DFT results

| Formula | System | Functional | Remark | Result |
|---|---|---|---|---|
| α-cristobalite SiO2(101) slab bearing 4.9 single silanols (≡Si-OH) per square nanometer of surface | gain peak (mostly the antisymmetric C-H stretch of CH3 bonded to O) in the infrared difference spectrum (after less before, reacting groups only, field normal to the surface, 20 cm-1 line width) of the step O-H* + Hf(OMe)4 → O-Hf(OMe)3* + MeOH, 1.6 nm² surface cell | r2SCAN+rVV10 | not checked against measurements; the product may have lower forms | IR intensity increase ΔI per cell, as one line of the same peak height 36 km/mol |
| B1 ZrN | magnesium dopant on a zirconium site | DFT-PBEsol | not checked against measurements | V_rel -2.4 Å^3; dE_f/dε for biaxial strain in the (001) plane, tension positive 65 meV/%; strain derivative of the defect formation energy under uniaxial tension along [100] 27 meV/% |
| MoHCl4(a) → MoCl4(a) + H(a) on the Mo(110) facet | - | rev-vdW-DF2 | this method puts whole depositions too far uphill | surface reaction energy ΔE, each adsorbate in its own cell -1.11 eV |
| amorphous Hf2Si2O5N2 | reaction Si-N + H2O → Si-OH + H-N of one molecule with one Si-N bond, at one 1.7 Å bond picked as typical, with the attacked Si bonded to 2 O and 2 N, and the leaving N to 3 Si at angles of 122° and 123° to the bond | rev-vdW-DF2 on r2SCAN+rVV10 geometries | barely checked against measurements; a learned potential made the glass; other bonds change too; probably about 0.2 eV too low, to judge by coupled cluster on molecules; the search is unsure in glasses with a metal; the highest of 2 saddles; the attacked bond doesn't fully break; a higher saddle may lie on the way | ETS (vs. free gas + empty glass) 1.27 eV |
| GeH4 adsorbed on bare Ru(0001) | coverage 0.99 per nm², reacted: split into GeH (on Ru) and 3 × H (on Ru), 3 Ge-H bonds opened | vdW-DF2 | the same calculation in r2SCAN+rVV10 missed its lab check | reactive adsorption energy E_ads vs. gas-phase adsorbate (more negative = stronger binding) -2.43 eV |
| the Σ11 (77-1)/(-5-57)[1-10] asymmetric tilt grain boundary in rock-salt MgO | - | DFT-PBEsol | from thin grains and few k-points, so it can be tenths of an eV off; the two grains' band edges are offset, which narrows the gap | highest occupied eigenvalue relative to the bulk VBM 0.79 eV; lowest unoccupied level relative to the bulk CBM -1.10 eV |
| hydroxylated m-HfO2(-111) surface (OH coverage: 2.3 nm⁻² terminal, 2.3 nm⁻² bridging) | band of the bend of OH bonded to two Hf (mixed with the skeletal bend at OH bonded to two Hf; symmetric Hf-O stretch of OH bonded to two Hf; the 5th highest in wavenumber of 5 such; 2 modes per cell) at the reacting site after the step O-H* + HfCl4 → O-HfCl3* + HCl, 1.3 nm² surface cell | rev-vdW-DF2 | not checked against measurements; the product may have lower forms; less sure, as it couples to atoms that were held | out-of-plane IR intensity per cell 20 km/mol |
| NH3* + I* -> NH2* + HI* on Al/Ir-terminated IrAl (110) | - | rev-vdW-DF2 | not checked against measurements | surface reaction energy ΔE, each adsorbate in its own cell 1.59 eV |
| gas-phase reaction BF3(NH3) → BF3 + NH3 | - | ωB97M(2)//PBE0-D3(BJ) | this method missed its lab check | BDE at 298 K 84.1 kJ mol⁻¹ |
| O vacancy with added H near the amorphous Al2O3/amorphous In3GaZn2O8 interface | d_int = 1.3 Å (in a-Al2O3, from interface #1) | TASK | one site in one model; the passivant doesn't stay bonded at the defect; includes a wider rearrangement of the stack; its depth differs with its charge; the same calculation in HSE06 missed its lab check | +3/+1 trap level above the valence band edge of amorphous In3GaZn2O8 1.98 eV |
| O at the coincidence interface between Cu(111) and bilayer graphene | most stable interstitial site, one solute atom per 0.66 nm², matched at 12:13 surface cells, rotated by 16.1°, graphene strained by -1.5% and -1.5% | r2SCAN+rVV10 | not checked against measurements; an idealized interface, with no sites tried inside the graphene | solute binding energy relative to an interstitial site in bulk Cu, negative if bound -1.73 eV |
| the gas-phase protolysis MoCp(CO)2(NO) + HCl → MoCl(CO)2(NO) + CpH | - | transition-state theory with Eckart tunneling on PW6B95-D3(BJ)//ωB97X-D3(BJ) | the same calculation in ωB97M-V missed its lab check on rates | log10(k∞/cm³ molecule⁻¹ s⁻¹) at 100 °C -29.1; log10(k∞/cm³ molecule⁻¹ s⁻¹) at 200 °C -25.8; log10(k∞/cm³ molecule⁻¹ s⁻¹) at 300 °C -23.7; log10(k∞/cm³ molecule⁻¹ s⁻¹) at 400 °C -22.2 |
| isolated neutral Rh–Ta diatomic system | different orbitals for different spins, lowest state found | scalar-relativistic Hartree-Fock | unlike r2SCAN's | excess of α over β electrons at an interatomic distance of 0.35 Å 0.00; excess of α over β electrons at an interatomic distance of 0.8 Å 4; excess of α over β electrons at an interatomic distance of 0.9 Å 4; excess of α over β electrons at an interatomic distance of 1 Å 4; excess of α over β electrons at an interatomic distance of 1.2 Å 2 |
| the gas-phase dissociative ionization e⁻ + MoCpBr2 → MoCpBr + Br⁺ + 2 e⁻ | - | B2GP-PLYP-D3(BJ)//ωB97X-D3(BJ) | not checked against measurements | thermochemical threshold at 0 K 14.97 eV |
| [MoF(OH)5]²⁻ in aqueous solution | octahedrally coordinated, triplet spin state | ωB97M-V/SMD//B3LYP-D4 with no outer waters | - | Wiberg bond order of the Mo–F bond 0.44; min. Mo–O(hydroxo) Wiberg bond order (WBO) 0.50; Mo–OH Wiberg bond order (highest value) 0.69 |
| interstitial H at the coincidence interface of B20 CoSi(001) with TiN(001) | one solute per 0.77 nm² of interface, lattice-matched at 4:9 surface cells with a 0° twist, mismatch strain of -2.4% and -2.4% taken up by TiN | DFT-r2SCAN | not checked against measurements; an idealized interface, with no sites tried inside the TiN; the host has moments that may be an artifact; the interface was relaxed in a higher electronic state | lowest segregation energy relative to an interstitial site in bulk CoSi (negative = favored) -0.74 eV |